At the r²SCAN-D4//ωB97X-D3(BJ) level, the gas-phase dissociation ZnCpMe → ZnCp + CH3 (remark: not checked against measurements) shows a bond dissociation energy at 0 K of 2.85 eV.

According to ωB97M-V//ωB97X-D3(BJ), the gas-phase dissociative ionization e⁻ + PFBr2 → PBr2⁺ + F + 2 e⁻ (remark: not checked against measurements) has a thermochemical threshold energy at 0 K of 13.31 eV.

According to ωB97X-D3(BJ), the RhCl3 + Si2H6 → RhHCl2 + SiH3SiH2Cl ligand-exchange transition state in the gas phase (on the triplet surface) has a Si-Cl distance (forming bond) of 2.47 Å and a Si-Cl Mayer bond order (forming bond) of 0.46.

According to HSE06 on r²SCAN geometries, an O atom (neighbours Ga at 1.85 Å (which has 4 O), Ga at 1.86 Å (4 O), Ga at 1.91 Å (3 O); 2.91 Å from the defect) at an O vacancy holding one H (charge 0; as H on metal; the missing O was bonded to 3 Ga; nearest metals Ga at 1.8 Å, Ga at 2.0 Å, Ga at 2.2 Å, Ga at 3.2 Å and Ga at 3.3 Å) in amorphous Ga2O3 (a-Ga2O3) (remark: a learned potential made the glass; this form is never the stable one in HSE06) has a net s spin on the atom (in its PAW sphere) of 0.011 electrons and a net p spin on the atom (in its PAW sphere) of 0.037 electrons.